formula, functional, remark, result
Al0.74Si0.26O1.63 glass, r2SCAN+rVV10, a learned potential made the glass, density 2.90 g/cm³
amorphous Zn51Si30W19 oxide, r2SCAN+rVV10, a learned potential made the glass, harmonic heat capacity (100 K) 0.209 J/(g K); harmonic heat capacity (150 K) 0.296 J/(g K); harmonic heat capacity (200 K) 0.363 J/(g K); harmonic heat capacity (250 K) 0.415 J/(g K); harmonic heat capacity (300 K) 0.456 J/(g K); harmonic heat capacity (400 K) 0.514 J/(g K)
Al0.5Si0.39Mg0.11O1.64 glass, r2SCAN+rVV10, a learned potential made the glass, harmonic heat capacity (100 K) 0.251 J/(g K); harmonic heat capacity (150 K) 0.418 J/(g K); harmonic heat capacity (200 K) 0.561 J/(g K); harmonic heat capacity (250 K) 0.679 J/(g K); harmonic heat capacity (300 K) 0.775 J/(g K); harmonic heat capacity (400 K) 0.913 J/(g K)
In17Si22Te61 glass, r2SCAN+rVV10, a learned potential made the glass, harmonic heat capacity (100 K) 0.172 J/(g K); harmonic heat capacity (150 K) 0.198 J/(g K); harmonic heat capacity (200 K) 0.213 J/(g K); harmonic heat capacity (250 K) 0.222 J/(g K); harmonic heat capacity (300 K) 0.227 J/(g K); harmonic heat capacity (400 K) 0.233 J/(g K)
amorphous Si56Ca44 oxynitride with 31% N, r2SCAN with HSE06's shift, a learned potential made the glass, computed Tauc gap 5.244 eV; refractive index at 633 nm 1.786
Si0.61Ca0.39OxNy glass (N/(N+O) = 0.45), r2SCAN+rVV10, a learned potential made the glass; this method failed its lab check; its conductivities tend to be low, Allen-Feldman thermal conductivity (100 K) 0.462 W/(m K); Allen-Feldman thermal conductivity (150 K) 0.651 W/(m K); Allen-Feldman thermal conductivity (200 K) 0.780 W/(m K); Allen-Feldman thermal conductivity (250 K) 0.870 W/(m K); Allen-Feldman thermal conductivity (400 K) 1.02 W/(m K); Allen-Feldman thermal conductivity (500 K) 1.08 W/(m K)
Zr0.91Hf0.09O2 glass, r2SCAN+rVV10, a learned potential made the glass, density 5.953 g/cm³; Young's modulus 153.481 GPa; mean coordination of the cations 6.551; mean bond length 2.133 Å; formation energy -3.676 eV/atom
Zr0.58Hf0.42O2 glass, r2SCAN+rVV10, a learned potential made the glass, density 7.19 g/cm³